Formula; Symmetry; System; Functional; Remark; Result
SrCa3Sn2O8; Pm; -; DFT-r2SCAN; without LO-TO splitting; highest optical phonon frequency at Γ 617 cm-1
Co5Pd; P-3m1; -; DFT-PBEsol; without LO-TO splitting; highest optical phonon frequency at Γ 281 cm-1
Sr2Pd2Ag; Immm; +0.75% shear strain between [010] and [100]; MACE-MPA-0 (machine-learned potential); -; "ΔE vs. the undeformed cell 0.129 meV per atom; τ 0.218 GPa"
Cs2TiBr5I; I4mm; -0.5% biaxial strain in the (110) plane; DFT-HSE06; -; computed direct band gap 2.374 eV